formula & system & theory & remark & overall ESR hyperfine broadening from In, Ga and H nuclei (standard deviation σ) [mT] & second-moment width √M$_{2}$ of the full In, Ga and H ESR hyperfine envelope omitting the nucleus with the largest share of M$_{2}$ [mT] & spin-density participation ratio normalised to a cell of about 170 atoms \\
\hline
amorphous InGaZnO4 & O vacancy (charge +1; the missing O was bonded to 2 Ga and 1 Zn; nearest metals Ga at 1.7 Å, Ga at 1.8 Å, Zn at 2.0 Å, In at 3.7 Å and Zn at 3.8 Å) & HSE06 on r²SCAN geometries & not checked against measurements; a learned potential made the glass; this form is never the stable one in HSE06 & 60.1 & 40.3 & 0.047 \\